First-principles data

Compound, System, Method, Remark, Result
gas-phase DI channel e⁻ + GeF3Cl → 2e⁻ + GeF2Cl⁺ + F, -, B2GP-PLYP-D3(BJ)//ωB97X-D3(BJ), not checked against measurements, thermochemical threshold E_th(0 K) 14.61 eV
"free-standing HfO2 slab (parent phase: polar orthorhombic Pca21, orientation: (101), cation layers: 7)", "polar along c, both faces bare", r2SCAN+rVV10, the same calculation in HSE06 missed its lab check; it may have no barrier to the lower form; only metastable; the k-mesh can miss a band edge, "ionisation energy I from bulk E_v at the surface with positive bound charge 5.62 eV; IP (bulk VBM, P⁻ surface) 7.93 eV"
"NH2/NH-terminated a-Si3N4 (4.3 NH2 nm⁻², 4.3 NH nm⁻²)", "etch step (*N)3Si(NH2) + HF(g) → (*N)2SiF(NH2) + *NH (HF breaking the Si-N back bond, with a neighbouring group of the surface as the proton's relay), Si site with initial Si-N bond lengths of 1.73, 1.73, 1.79 and 1.79 Å, cleavage of the 1.79 Å bond, 1.16 nm² surface cell", RPBE//r2SCAN+rVV10, "not checked against measurements; its edge-sharing tetrahedra may be unusually reactive; one patch of a glass that a learned potential made; one site of one small amorphous model; the surface is metastable, as it has a lower form", E(product) − E(separated reactants) -1.66 eV
decomposition of surface-bound CH3OH to surface-bound CH3O and H on Mo(110) with 10.7 coadsorbed F atoms per nm², 1.12 nm² of surface per periodic cell, harmonic transition-state theory on rev-vdW-DF2, "this method missed its lab check on clean surfaces' barriers; the layer rearranges into a lower form than its reference; the layer has a lower arrangement that the search missed; the barrier may be too high, as the path starts above the reactants' lowest state; counts from the reactant's rearranged layer; the top may be too high, as its layer is in a higher form than the reactant's", log10 of the forward rate constant in s⁻¹ at 200 °C 7.2; log10 of the forward rate constant in s⁻¹ at 300 °C 8.3; log10 of the forward rate constant in s⁻¹ at 400 °C 9.1